We ran DFT-HSE06 on a fluorine atom occupying a carbon lattice site adjacent to a vanadium atom occupying a silicon lattice site in 4H-SiC in No. 186 (4H polytype, charge +1, spin 3/2, on the hexagonal site of C and the quasi-cubic site of Si, about C1 symmetry, nucleus: Si with 3 C at 1.85 to 1.87 Å, 3.16 Å from the atom with the most spin) (remark: this charge is never the stable one; a state with opposed spins is lower; the ground state is unsure; the isotropic part lacks core polarization) and found that its isotropic part of the ²⁹Si hyperfine tensor is -84.7 MHz and its anisotropic HF interaction constant b for ²⁹Si (defined by A∥ = a + 2b) is -19.2 MHz.